DFT results

* ScCo₄Sb₂ (P4₂/mnm), lutetium dopant on a scandium site (Lu_Sc), 1 out of 4: r2SCAN substitutional energy -0.11 eV
* InCu₃Ga₄O₈ (Pmm2), silicon dopant on a gallium site (Si_Ga) (site 1 of 2), 1 out of 8: MACE-MPA-0 (machine-learned potential) substitutional energy -1.38 eV